Simulation summary

hexagonal ZrNb5N6 (space group P-6m2, hexagonal), neutral point defect V_Zr, 48-atom supercell by r2SCAN → mean radial shift ⟨Δr⟩ of the defect's first neighbours (negative if inward) 0.029 Å, maximum change in position of a host atom 0.062 Å
orthorhombic BaSr2RhO5 (space group Immm, orthorhombic), (100) surface, 5.7 Å slab by HSE06 (remark: doubtful: it includes the strain energy of another functional's geometry) → specific surface energy 1.1 J m⁻²
monoclinic YSc3Al4O12 (space group Pm, monoclinic) by PBEsol → heat of formation -3.4 eV atom⁻¹
L12 NbRh3, (111) surface, 4.4 Å slab by r2SCAN → specific surface energy 2.4 J m⁻²
monoclinic Ag2CdSiSeTe3 (space group Cm, monoclinic), (010) surface, 13.1 Å slab by HSE06 → E_vac − E_VBM 5.7 eV
tetragonal SrMg2H6 (space group P4/mmm, tetragonal), neutral point defect V_H (site 1 of 3), 72-atom supercell by mBJ → total magnetization of the cell 1 μ_B, maximum local spin moment 0.028 μ_B
orthorhombic Y2Pd4GaGe3 (space group C222, orthorhombic), point defect Bi_Ge (4-fold site), sublattice concentration 1/9 by r²SCAN+rVV10 (remark: doubtful: it includes the strain energy of another functional's geometry) → ΔE_sub 1.1 eV
rhombohedral RbK2LaBr6 (space group R3, rhombohedral), point defect Ba_La, sublattice concentration 1/4 by r2SCAN → ΔE_sub 3.1 eV
monoclinic ZrBrCl (space group P21/m, monoclinic), 2D sheet, 2-layer stack by mBEEF → hole effective mass (harmonic mean over directions) 0.948 m_e
rhombohedral Co8ZnCdSi6 (space group R3, rhombohedral) by r2SCAN (remark: doubtful: it includes the strain energy of another functional's geometry) → enthalpy of mixing ΔH_mix from the R3 end members Co4ZnSi3 and Co4CdSi3 5.940 meV atom⁻¹
orthorhombic Sr2Cu3O5 (space group Cmmm, orthorhombic), point defect S_O (site 2 of 3), sublattice concentration 1/20 by PBEsol → mean density of states in a window of roughly ±0.4 eV centred on E_F 0.282 states/eV per atom
FeAsO4 (space group Pmn21), (100) surface, 8.7 Å film by HSE06 (remark: not the ground state) → maximum local spin moment 4.264 μ_B
Ta3Mo2Rh (space group P4/mmm) by PBEsol → mean density of states in a window of roughly ±0.4 eV centred on E_F 0.648 states/eV per atom
rhombohedral ordered In0.4Al0.6N (space group R3m, rhombohedral), neutral point defect V_Al (site 2 of 3), 40-atom supercell by HLE16 → total magnetization of the cell 2.975 μ_B, maximum local spin moment 0.609 μ_B
Ga7BAs4Sb4 (space group Amm2), Ge substituting for As (site 1 of 3), 12.5% Ge by r2SCAN → cell parameter a 4.056 Å, unit-cell edge length b 8.183 Å, c-axis length 23.40 Å, avg. dopant–NN distance (4 neighbors) 2.424 Å, volume change per atom -0.113 %
trigonal K3Ta2BiO9 (space group P-3m1, trigonal), point defect W_Ta, sublattice concentration 1/4 by PBEsol (remark: doubtful: the moment doesn't fit the electron count, so bands are partly filled on this k-mesh) → total magnetization of the cell 0.875 μ_B, maximum local spin moment 0.102 μ_B
Sr2Te5Se (space group Cmm2) by AM05 → conduction-band effective mass 0.20 m_e
rock-salt scandium mononitride, point defect Re_Sc, 3.7% Re doping by HSE06 (remark: doubtful: the cells may be in different spin or electronic states, so their differences needn't come from the stated change) → mean density of states in a window of roughly ±0.4 eV centred on E_F 0.109 states/eV per atom
orthorhombic BaVO3Cl (space group Pnma, orthorhombic), point defect S_Cl, sublattice concentration 1/8 by HSE06 (remark: doubtful: two programs disagree under PBEsol) → maximum local spin moment 0.777 μ_B
monoclinic Bi2Sb3GaTe9 (space group Cm, monoclinic), 2D sheet, 1 ML by r²SCAN+D4 (remark: doubtful) → EA 4.7 eV
orthorhombic ScGa2AlN4 (space group Ama2, orthorhombic) by r2SCAN (remark: doubtful) → hole effective mass (harmonic mean over directions) 2.978 m_e
orthorhombic Sr3MnN3 (space group Cmcm, orthorhombic), point defect Zn_Mn, sublattice concentration 1/4 by PBEsol (remark: doubtful: the moment doesn't fit the electron count, so bands are partly filled on this k-mesh) → total magnetization of the cell 2.509 μ_B, maximum local spin moment 1.224 μ_B
cubic CoNiZn2 (space group Fm-3m, cubic), point defect Pd_Ni, sublattice concentration 1/8 by PBEsol → mean density of states in a window of roughly ±0.4 eV centred on E_F 0.835 states/eV per atom
monoclinic In2Al2N3Sb (space group Pm, monoclinic), point defect O_N (site 3 of 6), sublattice concentration 1/12 by r²SCAN+D3(BJ) (remark: doubtful: it includes the strain energy of another functional's geometry) → ΔE_sub -2.5 eV
rhombohedral IrNiGe2Si2 (space group R-3m, rhombohedral), point defect Bi_Ge, sublattice concentration 1/8 by revTPSS (remark: doubtful: it includes the strain energy of another functional's geometry) → ΔE_sub 1.7 eV
tetragonal MnFeSn4 (space group I422, tetragonal), point defect Cd_Mn, sublattice concentration 1/4 by PBEsol → ΔE_sub 1.1 eV
orthorhombic La2Au4AgGa3 (space group C222, orthorhombic), point defect Sn_Ga (4-fold site), sublattice concentration 1/9 by PBEsol → ΔE_sub -0.3 eV
trigonal TaV3Ga2C2 (space group P3m1, trigonal), (11-20) surface, 4.4 Å slab by r2SCAN → E_vac − E_F 4.0 eV
L10 titanium aluminide, point defect Mn_Al, sublattice concentration 1/16 by PBEsol → mean density of states in a window of roughly ±0.4 eV centred on E_F 0.856 states/eV per atom
trigonal K3Ta2FeO9 (space group P-3m1, trigonal), neutral point defect Fe_Ta, 30-atom supercell by PBEsol (remark: doubtful: the moment doesn't fit the electron count, so bands are partly filled on this k-mesh) → mean density of states in a window of roughly ±0.4 eV centred on E_F 0.301 states/eV per atom, spin polarization around the Fermi energy -38.48 %, total magnetization of the cell 9.106 μ_B, maximum local spin moment 2.034 μ_B
monoclinic RuAsSe (space group P21, monoclinic) by mTASK → hole effective mass (harmonic mean over directions) 0.866 m_e
Sn3Si5 (space group P-4m2), Al substituting for Sn (site 2 of 2), 1 in 12 by optB88-vdW (remark: doubtful: it includes the strain energy of another functional's geometry) → ΔE_sub -0.3 eV